We ran DFT (PBEsol) on Ru [Fm-3m] (under uniaxial tension along [110], all other stress components relaxed) (remark: past the first instability in r2SCAN) and found that its σ_true at 17.5% tensile strain is 39.2 GPa.
We ran r2SCAN meta-GGA on an ordered alloy with Sn on 1 of 16 Ge sites in Ge [Fd-3m] (neutral Ge15Sn cell of symmetry R3m, in tension along [111], other stresses relaxed) and found that its σ_true at 1% tensile strain is 1.42 GPa, its σ_true at 2.5% tensile strain is 3.44 GPa, its σ_true at 5% tensile strain is 6.31 GPa, its σ_true at 7.5% tensile strain is 8.84 GPa, its σ_true at 10% tensile strain is 10.9 GPa and its σ_true at 12.5% tensile strain is 12.5 GPa.
We ran DFT (PBEsol) on ZrB2 [P6/mmm] (AlB2-type crystal, [10-10] tensile test, cell otherwise free to relax) and found that its σ_true at 1% tensile strain is 5.34 GPa, its σ_true at 2.5% tensile strain is 12.7 GPa, its σ_true at 5% tensile strain is 23.2 GPa, its σ_true at 7.5% tensile strain is 30.3 GPa, its σ_true at 10% tensile strain is 33.5 GPa and its σ_true at 11.2% tensile strain is 34.3 GPa.
When NiSi2 [Fm-3m] (fluorite lattice, pulled along [100], free to deform laterally and in shear) is calculated with RPBE, the σ_true at 15% tensile strain is 10.9 GPa, the σ_true at 17.5% tensile strain is 12.5 GPa, the σ_true at 20% tensile strain is 14.1 GPa, the σ_true at 22.5% tensile strain is 15.5 GPa, the σ_true at 25% tensile strain is 16.6 GPa and the σ_true at 27.5% tensile strain is 17.7 GPa.
We ran RPBE on ZnS [F-43m] (under uniaxial tension along [110], all other stress components relaxed) and found that its σ_true at 30% tensile strain is 9.46 GPa.
When AlAs [F-43m] (under uniaxial tension along [210], all other stress components relaxed) is calculated with r2SCAN meta-GGA, the σ_true at 30% tensile strain is 16.9 GPa.
When RhAl [Pm-3m] (under uniaxial tension along [100], all other stress components relaxed) is calculated with RPBE, the σ_true at 1% tensile strain is 1.86 GPa, the σ_true at 2.5% tensile strain is 3.56 GPa, the σ_true at 5% tensile strain is 5.45 GPa, the σ_true at 7.5% tensile strain is 8.03 GPa, the σ_true at 10% tensile strain is 10.4 GPa and the σ_true at 12.5% tensile strain is 12.6 GPa.
When CdSe [F-43m] (under uniaxial tension along [100], all other stress components relaxed) is calculated with r2SCAN meta-GGA (remark: past the first instability in r2SCAN), the σ_true at 27.5% tensile strain is 12.1 GPa, the σ_true at 30% tensile strain is 13.4 GPa, the σ_true at 32.5% tensile strain is 14.6 GPa, the σ_true at 35% tensile strain is 15.7 GPa, the σ_true at 37.5% tensile strain is 16.7 GPa and the σ_true at 40% tensile strain is 17.6 GPa.